## nickel zinc oxide NiZn2O4 [Imma], neutral vacancy on the Zn sublattice (6-fold site), 28-atom simulation cell
LDA results
density of states N(E) averaged over approximately EF ± 0.4 eV: 0.512 states/eV per atom

## La-Pt compound La3Pt2 [R-3]
r²SCAN results
unit cell dimension a: 9.133 Å
c: 17.42 Å

## cesium uranate [I4/mmm], (100) facet, 8.7 Å thick layer
HSE results
E_vac − E_CBM: 1.03 eV

## Mg-Sn compound MgSn2 [R32], neutral Sn-on-Mg antisite defect, in the tin-rich limit, using a cell of 24 atoms
MS-PBEl results
remark: doubtful: it includes the strain energy of another functional's geometry
formation energy: -0.09 eV

## Ta-Nb-Pb compound Ta4Nb4Pb [Imm2]
r²SCAN results
ΔEf: 0.06 eV atom⁻¹

## GeS4Sc5 [I4/m], (110) facet, 11.7 Å thick layer
r2SCAN+D3(BJ)-ATM results
density of states N(E) averaged over approximately EF ± 0.2 eV: 0.493 states/eV per atom

## tin molybdenum selenide SnMoSe4, Se-site Br (next to 2 Mo and 1 Sn) in a sheet, site fraction 1/24
HSE results
remark: doubtful: it includes the strain energy of another functional's geometry
substitution energy E_sub: -0.61 eV

## HgZnTe2 [I-42d], (110) surface, 6.7 Å film
LDA results
remark: doubtful: it includes the strain energy of another functional's geometry
E_surf: 0.34 J/m2

## cobalt platinum palladium silicide Co2PtPdSi2 [P4mm], Co-site Fe, with 25% iron
PBEsol+SOC results
density of states N(E) averaged over approximately EF ± 0.4 eV: 0.667 states/eV per atom
total magnetic moment per cell: 3.535 μB
largest local spin magnetic moment μ_spin: 2.211 μB
maximum absolute site-resolved orbital moment m_orb: 0.056 μB

## ordered BaAs1.5P1.5 [Cm]
GGA-PBEsol results
remark: doubtful: the gap is so narrow that the bands may be inverted
hole effective mass (harmonic mean over directions): 0.470 m_0

## CdHg2SeTe2 [Imm2], (100) facet, 4.5 Å thick layer
HISS+SOC results
calculated minimum direct band gap: 1.991 eV

## Ta5Pd [Cmmm], (010) surface, 13.5 Å film
r²SCAN results
average nearest-neighbor distance: 2.751 Å
slab thickness between the outermost nuclei: 11.24 Å
separation of the closest pair of atoms: 2.721 Å